Computed values

Crystal & Symmetry & Theory & Result & expt. \\
\hline
Na13Y3C2P2 & P4/mmm & DFT (r2SCAN) & D_calc 1.71 g/cc; decomposition energy ΔEd (compound minus competing phases) 73 meV per atom; cohesive energy of the solid 2.78 eV atom⁻¹; total DOS at the Fermi energy 0.37 per eV per atom & - \\
Li5Sn6 & Immm & r2SCAN+rVV10 & D_calc 5.45 g/cc; decomposition energy ΔEd (compound minus competing phases) 27 meV per atom; cohesive energy of the solid 2.91 eV atom⁻¹; total DOS at the Fermi energy 0.34 per eV per atom & - \\
PbGe2 & I41/amd & DFT (r2SCAN) & D_calc 6.78 g/cc; decomposition energy ΔEd (compound minus competing phases) 207 meV per atom; cohesive energy of the solid 3.32 eV atom⁻¹; total DOS at the Fermi energy 0.13 per eV per atom & - \\
Hf2BN & R-3m & DFT (r2SCAN) & D_calc 12.45 g/cc; decomposition energy ΔEd (compound minus competing phases) 101 meV per atom; total DOS at the Fermi energy 0.21 per eV per atom & - \\
NbMoSi4 & P4/mmm & DFT (r2SCAN) & D_calc 5.97 g/cc; decomposition energy ΔEd (compound minus competing phases) 62 meV per atom; cohesive energy of the solid 5.56 eV atom⁻¹; total DOS at the Fermi energy 0.21 per eV per atom & - \\
TiIr & P4/mmm & DFT (r2SCAN) & D_calc 13.41 g/cc; decomposition energy ΔEd (compound minus competing phases) 24 meV per atom; cohesive energy of the solid 6.84 eV atom⁻¹; total DOS at the Fermi energy 0.93 per eV per atom & - \\
Th(CN2)2 & P4/mmm & DFT (r2SCAN) & D_calc 5.51 g/cc; cohesive energy of the solid 6.50 eV atom⁻¹ & - \\
Y2Pt2Pb & P4/mbm & DFT (r2SCAN) & D_calc 11.45 g/cc; decomposition energy ΔEd (compound minus competing phases) -19 meV per atom; cohesive energy of the solid 5.62 eV atom⁻¹; total DOS at the Fermi energy 0.45 per eV per atom & - \\
Li4MgSb2 & R3m & DFT (r2SCAN) & D_calc 3.42 g/cc; cohesive energy of the solid 2.59 eV atom⁻¹ & - \\
BaB2Se4 & I4/m & r2SCAN+rVV10 & D_calc 4.84 g/cc; decomposition energy ΔEd (compound minus competing phases) 51 meV per atom; cohesive energy of the solid 4.48 eV atom⁻¹ & - \\
BaPd2 & P63/mmc & DFT (r2SCAN) & D_calc 8.94 g/cc; decomposition energy ΔEd (compound minus competing phases) 49 meV per atom; cohesive energy of the solid 4.01 eV atom⁻¹; total DOS at the Fermi energy 0.10 per eV per atom & - \\
YTe2 & P4/nmm & r2SCAN+rVV10 & D_calc 6.58 g/cc; decomposition energy ΔEd (compound minus competing phases) 40 meV per atom; cohesive energy of the solid 4.49 eV atom⁻¹; total DOS at the Fermi energy 0.16 per eV per atom & - \\
Pb(SCN)2 & C2/c & r2SCAN+rVV10 & D_calc 4.18 g/cc; decomposition energy ΔEd (compound minus competing phases) 250 meV per atom; cohesive energy of the solid 4.85 eV atom⁻¹ & density = 3.82 g/cm³ (given as specific gravity) \\
Sc2OCl2 & P-3m1 & r2SCAN+rVV10 & D_calc 3.45 g/cc; decomposition energy ΔEd (compound minus competing phases) 61 meV per atom; cohesive energy of the solid 5.42 eV atom⁻¹; total DOS at the Fermi energy 0.14 per eV per atom & - \\
Sc4TaN5 & I4/m & DFT (r2SCAN) & D_calc 6.48 g/cc; decomposition energy ΔEd (compound minus competing phases) 18 meV per atom; cohesive energy of the solid 6.84 eV atom⁻¹; total DOS at the Fermi energy 0.22 per eV per atom & - \\
CuScSnS3 & Cmc21 & DFT (r2SCAN) & D_calc 4.39 g/cc; decomposition energy ΔEd (compound minus competing phases) 31 meV per atom; cohesive energy of the solid 4.47 eV atom⁻¹ & - \\
BaPb2F6 & P-31m & DFT (r2SCAN) & D_calc 5.81 g/cc; decomposition energy ΔEd (compound minus competing phases) 128 meV per atom; cohesive energy of the solid 4.41 eV atom⁻¹ & - \\
ThTaN3 & Pm-3m & DFT (r2SCAN) & D_calc 11.42 g/cc; decomposition energy ΔEd (compound minus competing phases) 227 meV per atom; cohesive energy of the solid 7.14 eV atom⁻¹ & - \\
CuCo3O4 & C2/m & r2SCAN+U & D_calc 6.49 g/cc; decomposition energy ΔEd (compound minus competing phases) 35 meV per atom & - \\
SnP2S6 & R3 & DFT (r2SCAN) & D_calc 2.87 g/cc; decomposition energy ΔEd (compound minus competing phases) -39 meV per atom; cohesive energy of the solid 3.45 eV atom⁻¹ & - \\
CaZrO3 & R3c & DFT-PBEsol & D_calc 4.56 g/cc & CaZrO3 (perovskite type, Pnma): density = 4.621 g/cm³ (X-ray cell volume) \\
Mg3ZrHg5 & I4mm & r2SCAN+rVV10 & D_calc 10.54 g/cc; decomposition energy ΔEd (compound minus competing phases) 18 meV per atom; cohesive energy of the solid 1.90 eV atom⁻¹; total DOS at the Fermi energy 0.38 per eV per atom & - \\
Sn3OsWO4 & R3m & r2SCAN+rVV10 & D_calc 8.75 g/cc; decomposition energy ΔEd (compound minus competing phases) 150 meV per atom; cohesive energy of the solid 5.55 eV atom⁻¹ & - \\
Al2Te3 & Imm2 & DFT (r2SCAN) & D_calc 4.42 g/cc; decomposition energy ΔEd (compound minus competing phases) 17 meV per atom; cohesive energy of the solid 3.34 eV atom⁻¹ & Al2Te3 (defect wurtzite): density = 4.5 g/cm³; Al2Te3 (phase not stated): cohesive energy = 3.36 eV per atom (heats of formation) \\
MgNb2O6 & R3 & DFT (r2SCAN) & D_calc 4.61 g/cc; decomposition energy ΔEd (compound minus competing phases) 76 meV per atom; cohesive energy of the solid 6.43 eV atom⁻¹ & MgNb2O6 (magnocolumbite, Pbcn): density = 4.99 g/cm³ \\
TiSnS2 & R-3m & DFT (r2SCAN) & D_calc 4.51 g/cc; decomposition energy ΔEd (compound minus competing phases) 34 meV per atom; cohesive energy of the solid 4.58 eV atom⁻¹; total DOS at the Fermi energy 0.57 per eV per atom & - \\
CaAlTeBr3 & P3m1 & r2SCAN+D3 & D_calc 3.72 g/cc; decomposition energy ΔEd (compound minus competing phases) 68 meV per atom & - \\
Ba4Pd3Si5 & R3 & DFT (r2SCAN) & D_calc 5.55 g/cc; decomposition energy ΔEd (compound minus competing phases) 26 meV per atom; cohesive energy of the solid 4.35 eV atom⁻¹; total DOS at the Fermi energy 0.40 per eV per atom & - \\
KOCN & P-3m1 & DFT (r2SCAN) & D_calc 1.71 g/cc; cohesive energy of the solid 5.09 eV atom⁻¹ & - \\
RbFeSe2 & Immm & r2SCAN+rVV10 & D_calc 4.29 g/cc; decomposition energy ΔEd (compound minus competing phases) 11 meV per atom; cohesive energy of the solid 3.71 eV atom⁻¹ & - \\
Li2PtIn & F-43m & DFT (r2SCAN) & D_calc 8.49 g/cc; decomposition energy ΔEd (compound minus competing phases) -48 meV per atom; cohesive energy of the solid 3.44 eV atom⁻¹; total DOS at the Fermi energy 0.34 per eV per atom & - \\
orthorhombic SrCuO2 & - & vdW-DF-cx & D_calc 5.39 g/cc; total DOS at the Fermi energy 0.174 per eV per atom & density = 5.32 g/cm³ (single crystal, X-ray density) \\